Computed values

* aqueous [Ru(C$_6$H$_5$N$_3$)$_2$(H$_2$O)$_4$]³⁺ ion, octahedral, doublet, ligand bound by 2 ring N, protonated at ring N ×2; ligand, in any protonation state: benzotriazole: ωB97M-V/SMD//B3LYP-D4 with 12 explicit outer waters total intrinsic atomic orbital charge on the outer waters 0.81 e
* [TaO(C$_2$H$_4$NO$_2$)(OH)$_3$]⁻(aq), octahedral, singlet, ligand bound by 1 O on N and 1 carbonyl O, protonated at amide N; ligand, in any protonation state: acetohydroxamate: ωB97M-V/SMD//B3LYP-D4 with 12 explicit outer waters total intrinsic atomic orbital charge on the outer waters -0.22 e
* aqueous [Cr(NH3)(H2O)5]²⁺, octahedral, quintet: ωB97M-V/SMD//B3LYP-D4 with 12 explicit outer waters total intrinsic atomic orbital charge on the outer waters 0.52 e
* aqueous [La(C2H3O2)(OH)(H2O)7]⁺, capped square antiprismatic, singlet, ligand bound by 1 carboxyl O; ligand, in any protonation state: acetate: ωB97M-V/SMD//B3LYP-D4 with 12 explicit outer waters total intrinsic atomic orbital charge on the outer waters 0.12 e
* aqueous [Ce(C6H4NO2)(H2O)7]²⁺, capped square antiprismatic, doublet, ligand bound by 1 carboxyl O and 1 ring N; ligand, in any protonation state: picolinate: ωB97M-V/SMD//B3LYP-D4 with 12 explicit outer waters total intrinsic atomic orbital charge on the outer waters 0.52 e
* [Ta(C$_9$H$_6$NO)(OH)$_4$] in aqueous solution, octahedral, singlet, ligand bound by 1 phenolic O and 1 ring N; ligand, in any protonation state: 8-hydroxyquinolinate: ωB97M-V/SMD//B3LYP-D4 with 12 explicit outer waters total intrinsic atomic orbital charge on the outer waters 0.03 e
* [Mg(C$_4$H$_5$O$_6$)(H$_2$O)$_5$]⁺(aq), octahedral, singlet, ligand bound by 1 carboxyl O, protonated at alcohol O ×2 and carboxyl O; ligand, in any protonation state: L-tartrate: ωB97M-V/SMD//B3LYP-D4 with 12 explicit outer waters total intrinsic atomic orbital charge on the outer waters 0.31 e
* [CoI$_2$(H$_2$O)$_4$] in aqueous solution, octahedral coordination, spin quartet: ωB97M-V/SMD//B3LYP-D4 with 12 explicit outer waters total intrinsic atomic orbital charge on the outer waters 0.25 e
* [Ge(C$_6$H$_5$O$_7$)]⁻(aq), trigonal pyramidal, singlet, ligand bound by 1 alcohol O and 2 carboxyl O, protonated at carboxyl O; ligand, in any protonation state: citrate: ωB97M-V/SMD//B3LYP-D4 with 12 explicit outer waters total intrinsic atomic orbital charge on the outer waters -0.37 e
* [VF$_5$(H$_2$O)]⁻(aq), octahedrally coordinated, doublet spin state: ωB97M-V/SMD//B3LYP-D4 with 12 explicit outer waters total intrinsic atomic orbital charge on the outer waters -0.02 e
* [SrBr(H$_2$O)$_7$]⁺(aq), SAPR coordination, 2S+1 = 1: ωB97M-V/SMD//B3LYP-D4 with 12 explicit outer waters total intrinsic atomic orbital charge on the outer waters 0.34 e
* [Ta(C$_2$H$_2$O$_3$)(OH)$_4$]⁻(aq), octahedral, singlet, ligand bound by 1 alcohol O and 1 carboxyl O; ligand, in any protonation state: glycolate: ωB97M-V/SMD//B3LYP-D4 with 12 explicit outer waters total intrinsic atomic orbital charge on the outer waters -0.28 e
* aqueous [Hg(C2HO4)(H2O)5]⁺, octahedral, singlet, ligand bound by 1 carboxyl O, protonated at carboxyl O; ligand, in any protonation state: oxalate: ωB97M-V/SMD//B3LYP-D4 with 12 explicit outer waters total intrinsic atomic orbital charge on the outer waters 0.51 e
* [Y(C$_2$H$_4$O$_7$P$_2$)(H$_2$O)$_4$]⁻(aq), capped trigonal prismatic, singlet, ligand bound by 3 phosphoryl O, protonated at alcohol O; ligand, in any protonation state: 1-hydroxyethane-1,1-diphosphonate: ωB97M-V/SMD//B3LYP-D4 with 12 explicit outer waters total intrinsic atomic orbital charge on the outer waters -0.26 e
* [Zr(C$_7$H$_5$O$_2$)(OH)$_3$(H$_2$O)$_2$] in aqueous solution, octahedral, singlet, ligand bound by 1 carboxyl O; ligand, in any protonation state: benzoate: ωB97M-V/SMD//B3LYP-D4 with 12 explicit outer waters total intrinsic atomic orbital charge on the outer waters 0.15 e
* [Co(C$_7$H$_3$NO$_4$)(H$_2$O)$_3$] in aqueous solution, octahedral, quartet, ligand bound by 2 carboxyl O and 1 ring N; ligand, in any protonation state: dipicolinate: ωB97M-V/SMD//B3LYP-D4 with 12 explicit outer waters total intrinsic atomic orbital charge on the outer waters -0.04 e
* aqueous [Ru(CH2N5)(CH3N5)(OH)2(H2O)2], octahedral, doublet, ligand bound by 2 ring N, protonated at ring N; ligand, in any protonation state: 5-aminotetrazolate: ωB97M-V/SMD//B3LYP-D4 with 12 explicit outer waters total intrinsic atomic orbital charge on the outer waters -0.09 e
* [Pt(C$_2$H$_4$NO$_2$)(OH)$_3$(H$_2$O)] in aqueous solution, octahedral, singlet, ligand bound by 1 amine N and 1 carboxyl O; ligand, in any protonation state: glycinate: ωB97M-V/SMD//B3LYP-D4 with 12 explicit outer waters total intrinsic atomic orbital charge on the outer waters -0.10 e